First-principles data

When FeSi-type ruthenium monosilicide [P2₁3] is calculated with DFT-r2SCAN, the ΔHf is -0.66 eV per atom. As measured, RuSi (phase not stated) has a formation enthalpy of -15.9 kcal/mol, or -0.345 eV/atom (298 K).
When cubic LaAlO3 [Pm-3m] is calculated with DFT-HSE06, the ΔHf is -3.44 eV per atom. Experimentally, LaAlO3 (perovskite, R-3c) has a formation enthalpy of -1801.6 kJ/mol (298 K).
When tetragonal ordered Cs₀.₅Li₀.₅Cl [P4/nmm] is calculated with r2SCAN+rVV10, the ΔHf is -2.23 eV per atom.
We ran r2SCAN+rVV10 on Al2SeS2 [I41md] and found that its ΔHf is -1.16 eV per atom.